cubic Y2O3 (space group Ia-3), Cl on O's site, charge -1, spin 1, about C1 symmetry, nucleus: Y with 6 O at 2.27 to 2.33 Å, 3.62 Å from the atom with the most spin / r2SCAN on HSE06 geometries (remark: hardly checked against measurements for such a metal; the orbital term is left out, and may be large; the isotropic part lacks core polarization) / A<sub>iso</sub>(⁸⁹Y) -10.6 MHz / Y-89 axial HFCC b (A∥ = a<sub>iso</sub> + 2b) -0.70 MHz
slab model of the monoclinic HfO<sub>2</sub> (001) surface (P21/c, free-standing, 6 cation layers), 2x1 cell, bare film, Zr-doped at 1 Hf sites, cell area 53 Å², dopants in the 2nd cation layer / r2SCAN on r2SCAN+rVV10 geometries (remark: not checked against measurements) / solution energy (taking up monoclinic ZrO2 and giving off monoclinic HfO2) -0.012 eV per Zr / change in E<sub>vac</sub>(dopant side) − E<sub>vac</sub>(far side) due to doping -0.02 eV
amorphous LaAlO3, reaction La-O + CH3OH → La-OCH3 + H-O of one molecule with one La-O bond, at one 2.33 Å bond picked as typical, with the attacked La bonded to 7 O, and the leaving O to 1 Al and 2 La at angles of 98° and 131° to the bond, in the product / r2SCAN+rVV10 (remark: a learned potential made the glass; other bonds change too; the attacked bond doesn't fully break) / Bader effective charge of the La being attacked 2.18 e / partial charge (Bader) on the leaving O -1.43 e / Bader charge of the oxygen from the molecule -1.39 e / net atomic charge of the transferred H from Bader analysis 0.60 e
BaZrO<sub>3</sub> (perovskite, 8 f.u.) with H interstitial (×2) and Ba vacancy (×1) defects, most favourable arrangement found, vanishing stress tensor, Pmm2, pseudocubic setting with a ≤ b ≤ c / LDA (remark: the same calculation in r2SCAN+rVV10 missed its lab check) / soft-mode frequency along the a axis 55 cm-1 / soft-mode wavenumber along b 134 cm-1 / soft phonon frequency for polarization along c 99 cm-1 / soft-mode fraction of the ionic dielectric constant along a 0.12 / proportion of the ionic dielectric response along b arising from the soft phonon 0.11 / relative contribution of the soft mode to the lattice dielectric constant along c 0.20
amorphous SiO<sub>2</sub> slab bearing 4.1 OH per square nanometer of surface, band of the Hf-O stretch of OH bonded to Hf (mixed with the motion of the slab's own bonds; the higher in wavenumber of 2 such; one mode per cell) at the reacting site before the step O-H* + O-Hf(OH)3* → (O)2Hf(OH)2* + H2O (earlier: HfCl4 binds at O-H and loses Cl as HCl, then H2O replaces the grafted group's Cl with OH, releasing HCl (three times)), A<sub>cell</sub> = 1.5 nm² / r2SCAN+rVV10 (remark: not checked against measurements; one small patch, and a learned potential made the glass; less sure, as it couples to atoms that were held) / integrated IR absorption intensity per cell, polarised along the surface normal 210 km/mol
In-Ga-Zn oxide (amorphous, 1:1:2 metal atomic ratio), In atom (bonded to 6 O; 2.34 Å from the defect) at an O vacancy (charge +2; the missing O was bonded to 2 In and 2 Zn; nearest metals Zn at 1.8 Å, In at 2.3 Å, In at 2.3 Å, Zn at 2.8 Å and Ga at 3.3 Å) / HSE06 on r2SCAN geometries (remark: such values missed their lab check, which had only other elements; a learned potential made the glass) / C_Q (e²qQ/h) of ¹¹⁵In -260 MHz
extra yttrium atom in organosilicate glass (SiCOH) in which every Si bears one methyl group, charge q = +2, E<sub>F</sub> − E<sub>VBM</sub> = E<sub>g</sub>/2, mean of the per-cell minimum-energy sites / PBEsol on r2SCAN geometries (remark: not checked against measurements; the glass is a bond-switching model) / solution energy relative to bulk Y 1.36 eV / solution energy relative to a free yttrium atom -3.25 eV
an extra N atom in amorphous Ta50Si20N30, in one cell, at the most stable site, with nearby atoms Ta 1.95, Ta 2.08, Ta 2.16, Ta 2.17 Å away / r²SCAN (remark: a learned potential made the glass) / vibrational frequency ν<sub>min</sub> of N (lowest of 3 modes, fixed host) 311 cm-1 / ν<sub>2</sub> of N (fixed host, ν<sub>1</sub> ≤ ν<sub>2</sub> ≤ ν<sub>3</sub>) 536 cm-1 / vibration frequency of the stiffest of the three nitrogen modes in a static host 732 cm-1
unmodified GaN (10-10) surface, ordered monolayer of the sulfonic acid C18H38O3S (R-SO3H → RSO3* + H*, R = octadecyl, H* on a surface anion), packing density 2.43 molecules/nm², 2 per supercell / rev-vdW-DF2 (remark: not checked against measurements) / energy of reaction per attached molecule starting from the unfunctionalised substrate and the gas (negative if downhill) -5.10 eV / SAM formation energy per area vs the unfunctionalized surface and gas-phase precursor (favorable when negative) -12.4 eV/nm²
hydroxylated α-Al2O3(0001), with 15.3 bridging OH per nm², O atom (in CH3AlClO3; bonded to O and Al; accepting an H bond from O) of the adsorbed product of the step O-AlMeCl* + O3 → O-AlCl(OOOMe)* (earlier: AlMe2Cl monomer binds at O-H and loses Me as CH4), coverage 0.73 per nm² / r2SCAN+rVV10 (remark: the product may have lower forms) / r(O-O) 1.42 Å / O-Al bond distance 1.87 Å / hydrogen-bond distance to the H of the donor O–H group 1.96 Å / vertical distance above the highest heavy atom of the adsorbate-free surface 2.2 Å
hydroxylated monoclinic ZrO2(001), with 7.5 bridging OH per nm², reaction O-H* + AlEt3 → O-AlEt2* + C2H6 (first ligand exchange), 1.07 nm² cell / rev-vdW-DF2//r2SCAN+rVV10 (remark: r2SCAN+rVV10 missed its lab check on barriers; the path ends above the lowest product, and the step's own rise may be far lower) / effective energy barrier including the desorption step (largest climb from any state to any later state) 0.28 eV
a-InZnO (In:Zn = 1:2), O atom (bonded to 1 In and 3 Zn at 1.89 to 2.20 Å), pristine, quenched model 4 / HSE06 on r2SCAN geometries (remark: such values missed their lab check; a learned potential made the glass; the sign means little, as η is near 1) / ¹⁷O quadrupole coupling constant (C_Q) -1.24 MHz